Simulation summary

tetragonal AlAu$_4$Y$_5$(101) surface in P4/mmm, 7.0 Å thick film
functional: HSE06 hybrid DFT
theoretical electronic band gap: 0.0 eV

hexagonal Fe$_3$Y$_2$Si(10$\bar{1}$0) surface in P6$_3$/mmc, 8.8 Å thick film
functional: DFT (PBEsol)
theoretical electronic band gap: 0.0 eV

orthorhombic Al$_6$Rh$_2$Co$_3$Pt in Amm2
functional: HSE06 hybrid DFT
theoretical electronic band gap: 0.0 eV

cubic manganese dioxide (MnO$_2$) in Fd$\bar{3}$m
functional: HSE06 hybrid DFT
remark: not the ground state
theoretical electronic band gap: 3.1 eV
measured: MnO2 (β): band gap 0.26 eV (thermal gap from intrinsic conduction, intrinsic conductivity vs temperature)

InAl2P2Sb in Imm2, (010) surface, 12.4 Å film
functional: HSE06 hybrid DFT
theoretical electronic band gap: 0.7 eV

orthorhombic SnGa$_3$Co$_2$ in Fmm2
functional: AM05
theoretical electronic band gap: 0.0 eV

monoclinic AcLi$_3$AsP in C2/m
functional: HISS
theoretical electronic band gap: 1.4 eV

monoclinic AuPd$_8$Fe$_2$ in C2/m
functional: HSE12
theoretical electronic band gap: 0.0 eV

Hf2FeCu in Fm-3m, (110) surface, 8.9 Å film
functional: PBEsol+DMFT
theoretical electronic band gap: 0.0 eV

HfTi2N2 in Immm, (100) surface, 6.2 Å film
functional: DFT (PBEsol)
theoretical electronic band gap: 0.0 eV

monoclinic ZnNaRbS$_2$(100) surface in C2/c, 10.1 Å thick film
functional: HISS+SOC
theoretical electronic band gap: 2.9 eV

CoAu2CuSn4 in P3m1, (11-20) surface, 4.1 Å film
functional: r2SCAN meta-GGA
theoretical electronic band gap: 0.0 eV

tetragonal AlRuMo(110) surface in I4mm, 4.2 Å thick film
functional: HSE06 hybrid DFT
theoretical electronic band gap: 0.0 eV

TiTaMoAl in P4mm
functional: HSE06 hybrid DFT
theoretical electronic band gap: 0.0 eV

monoclinic In$_5$AlP$_2$As$_3$Sb in Pm
functional: CAM-B3LYP
theoretical electronic band gap: 2.7 eV

tetragonal Ti$_4$CSb$_2$(001) surface in I4/mmm, 14.0 Å thick film
functional: HSE06 hybrid DFT
theoretical electronic band gap: 0.0 eV